Compound; Space group; Theory; Sb 5p electron count per atom (filled states); Barycentre of the filled part of the Sb 5p band referenced to the valence band edge Ev [eV]; O 2p electron count per atom (filled states); Barycentre of the filled part of the O 2p band referenced to the valence band edge Ev [eV]
Ba3CoSb2O9; P-3m1, No. 164; r2SCAN+U; 1.1; -5.11; 5.2; -2.46